First-principles data

- low-density non-crystalline InGaZnO4 (mass density 4.75 g/cm³), O atom (bonded to 1 Ga and 3 Zn; 2.98 Å from the defect) at an O vacancy (charge 0; the missing O was bonded to 1 In, 1 Ga and 1 Zn; nearest metals In at 1.5 Å, Zn at 1.7 Å, Ga at 2.7 Å, Zn at 2.9 Å and Zn at 3.5 Å): HSE06 on r2SCAN geometries (remark: such values missed their lab check; a learned potential made the glass; includes a lasting rearrangement of the glass) ¹⁷O quadrupole coupling C_Q (eQV_zz/h) 2.52 MHz
- In-Ga-Zn oxide (amorphous, 2:1:2 metal atomic ratio), O atom (bonded to 1 In, 1 Ga and 2 Zn; 3.68 Å from the defect) at an O vacancy holding one H (charge +1; as H on metal; the missing O was bonded to 2 Ga and 1 Zn; nearest metals Ga at 1.8 Å, Zn at 2.1 Å, Ga at 2.3 Å, Zn at 2.9 Å and In at 3.2 Å): LAK on r2SCAN geometries (remark: such values missed their lab check; a learned potential made the glass) ¹⁷O quadrupole coupling C_Q (eQV_zz/h) 3.20 MHz
- In-Ga-Zn oxide (amorphous, 5:1:6 metal atomic ratio), O atom (bonded to 2 In and 2 Zn at 1.94 to 2.18 Å), sample 4, generated by quenching, no defect introduced: r2SCAN (remark: such values missed their lab check; a learned potential made the glass) ¹⁷O quadrupole coupling C_Q (eQV_zz/h) 1.10 MHz, asymmetry parameter η of the electric field gradient tensor 0.52
- amorphous gallium zinc oxide with an atomic Ga:Zn ratio of 2:1, O atom (bonded to 3 Ga at 1.83 to 1.93 Å), sample 2, generated by quenching, no defect introduced: LAK on r2SCAN geometries (remark: such values missed their lab check; a learned potential made the glass) ¹⁷O quadrupole coupling C_Q (eQV_zz/h) 3.38 MHz
- amorphous indium gallium oxide with an atomic In:Ga ratio of 2:1, O atom (bonded to 2 In and 2 Ga at 1.89 to 2.47 Å), sample 1, generated by quenching, no defect introduced: r2SCAN with semicore states (remark: such values missed their lab check; a learned potential made the glass; the sign means little, as η is near 1) ¹⁷O quadrupole coupling C_Q (eQV_zz/h) -2.33 MHz
- In-Ga-Zn oxide (amorphous, 1:3:2 metal atomic ratio), O atom (bonded to 2 In and 1 Ga; to 3 In and 1 Ga without the defect; 2.39 Å from the defect) at an O vacancy (charge +2; the missing O was bonded to 2 In and 1 Zn; nearest metals In at 2.2 Å, In at 2.5 Å, Zn at 2.7 Å, Ga at 3.4 Å and Ga at 3.5 Å): r2SCAN (remark: such values missed their lab check; a learned potential made the glass; includes a lasting rearrangement of the glass; the sign means little, as η is near 1) ¹⁷O quadrupole coupling C_Q (eQV_zz/h) 4.05 MHz, asymmetry parameter η of the electric field gradient tensor 0.90
- In-Ga-Zn oxide (amorphous, 2:1:1 metal atomic ratio), O atom (bonded to 2 In and 1 Ga; 3.73 Å from the defect) at interstitial H (charge -1; as a hydroxyl; nearest metals Zn at 2.5 Å, Zn at 2.6 Å, Ga at 2.7 Å, In at 2.8 Å and Ga at 3.0 Å): LAK on r2SCAN geometries (remark: such values missed their lab check; a learned potential made the glass; the structure isn't a minimum in HSE06; metals trap two of the electrons, and in HSE06 such forms are almost never as stable as charge +1; includes a lasting rearrangement of the glass) ¹⁷O quadrupole coupling C_Q (eQV_zz/h) -3.95 MHz
- In-Ga-Zn oxide (amorphous, 3:1:2 metal atomic ratio), O atom (bonded to 3 In and 1 Zn; 2.90 Å from the defect) at interstitial H (charge -1; as a hydroxyl; nearest metals Zn at 2.3 Å, Ga at 2.4 Å, Zn at 2.7 Å, In at 2.8 Å and Ga at 2.8 Å): r2SCAN (remark: such values missed their lab check; a learned potential made the glass; it may ionize in a larger cell; metals trap two of the electrons, and in HSE06 such forms are almost never as stable as charge +1; includes a lasting rearrangement of the glass) ¹⁷O quadrupole coupling C_Q (eQV_zz/h) 1.66 MHz, asymmetry parameter η of the electric field gradient tensor 0.76
- amorphous indium gallium oxide with an atomic In:Ga ratio of 1:1, O atom (bonded to 2 In and 1 Ga at 1.82 to 2.21 Å), sample 2, generated by quenching, no defect introduced: HSE06 on r2SCAN geometries (remark: such values missed their lab check; a learned potential made the glass) ¹⁷O quadrupole coupling C_Q (eQV_zz/h) 4.31 MHz
- amorphous Ga-Zn oxide (Ga:Zn = 1:2), O atom (bonded to 2 Ga and 1 Zn; 2.66 Å from the defect) at interstitial H (charge -1; as H on metal; nearest metals Ga at 1.6 Å, Zn at 1.8 Å, Zn at 2.8 Å, Ga at 2.9 Å and Ga at 2.9 Å): HSE06 on r2SCAN geometries (remark: such values missed their lab check; a learned potential made the glass; usually not the lowest form at this charge) ¹⁷O quadrupole coupling C_Q (eQV_zz/h) 5.71 MHz
- amorphous indium zinc oxide with an atomic In:Zn ratio of 1:5, O atom (bonded to 2 In and 2 Zn at 2.00 to 2.23 Å), sample 1, generated by quenching, no defect introduced: r2SCAN with semicore states (remark: such values missed their lab check; a learned potential made the glass) ¹⁷O quadrupole coupling C_Q (eQV_zz/h) -1.52 MHz
- amorphous Ga-Zn oxide (Ga:Zn = 1:1), O atom (bonded to 2 Ga and 2 Zn; 3.66 Å from the defect) at interstitial H (charge +1; as a hydroxyl; nearest metals Ga at 2.2 Å, Zn at 2.4 Å, Zn at 2.5 Å, Zn at 2.6 Å and Ga at 2.7 Å): r2SCAN (remark: such values missed their lab check; a learned potential made the glass) ¹⁷O quadrupole coupling C_Q (eQV_zz/h) 3.30 MHz, asymmetry parameter η of the electric field gradient tensor 0.80
- In-Ga-Zn oxide (amorphous, 1:1:2 metal atomic ratio), O atom (bonded to 1 In, 1 Ga and 1 Zn at 1.82 to 2.10 Å), sample 2, generated by quenching, no defect introduced: r2SCAN (remark: such values missed their lab check; a learned potential made the glass) ¹⁷O quadrupole coupling C_Q (eQV_zz/h) 4.74 MHz, asymmetry parameter η of the electric field gradient tensor 0.52
- In-Ga-Zn oxide (amorphous, 3:1:1 metal atomic ratio), O atom (bonded to 3 In and 1 Zn; 2.81 Å from the defect) at an O vacancy holding two H (charge 0; as two H on metals; the missing O was bonded to 2 In and 2 Zn; nearest metals Zn at 1.9 Å, In at 2.2 Å, Zn at 2.5 Å, In at 2.5 Å and Zn at 3.0 Å): HSE06 on r2SCAN geometries (remark: such values missed their lab check; a learned potential made the glass) ¹⁷O quadrupole coupling C_Q (eQV_zz/h) 3.28 MHz
- amorphous In2O3, O atom (neighbours In at 2.17 Å (which has 5 O), In at 2.22 Å (5 O), In at 2.28 Å (4 O), In at 2.32 Å (6 O); 3.64 Å from the defect) at an O vacancy (charge 0; the missing O was bonded to 3 In; nearest metals In at 1.5 Å, In at 1.8 Å, In at 3.0 Å, In at 3.6 Å and In at 3.7 Å): LAK on r2SCAN geometries (remark: such values missed their lab check; a learned potential made the glass; the sign means little, as η is near 1) ¹⁷O quadrupole coupling C_Q (eQV_zz/h) -1.19 MHz, asymmetry parameter η of the electric field gradient tensor 0.92
- amorphous In-Zn oxide (In:Zn = 1:1), O atom (neighbours Zn at 1.94 Å (which has 4 O), Zn at 1.97 Å (4 O), In at 2.13 Å (6 O); 2.43 Å from the defect) at an O vacancy (charge +2; the missing O was bonded to 4 In; nearest metals In at 2.1 Å, In at 2.3 Å, In at 2.3 Å, In at 2.6 Å and Zn at 3.0 Å): r2SCAN (remark: such values missed their lab check; a learned potential made the glass) ¹⁷O quadrupole coupling C_Q (eQV_zz/h) 3.78 MHz, asymmetry parameter η of the electric field gradient tensor 0.72